Computed values

When an unsupported 8-cation-layer ZrO$_{2}$ (112) slab cleaved from the tetragonal P42/nmc phase (Miller indices referred to a 3.6 × 3.6 × 5.2 Å cell, 1 H$_{2}$O adsorbed per 37 Å² surface cell on each side) is calculated with r²SCAN on r²SCAN+rVV10 geometries (remark: not checked against measurements), the energy of the crystal that it was cut from relative to the bulk monoclinic (P21/c) phase is 79.8 meV per cation.
When an unsupported 6-cation-layer HfO$_{2}$ (001) slab cleaved from the tetragonal P42/nmc phase (Miller indices referred to a 3.6 × 3.6 × 5.2 Å cell, 2 HF adsorbed per 25 Å² surface cell on each side) is calculated with LDA on r²SCAN+rVV10 geometries (remark: not checked against measurements), the energy of the crystal that it was cut from relative to the bulk monoclinic (P21/c) phase is 114.6 meV per cation.
When a freestanding Hf$_{0.5}$Zr$_{0.5}$O$_{2}$ membrane with (001) faces and 12 cation layers, derived from the polar oIII polymorph (Pca2_1) (polar c axis, alternating Hf/Zr layers, bare surfaces named for the polarization before relaxation) is calculated with PBEsol on r²SCAN+rVV10 geometries (remark: not checked against measurements), the energy of the crystal that it was cut from relative to the bulk monoclinic (P21/c) phase is 55.8 meV per cation.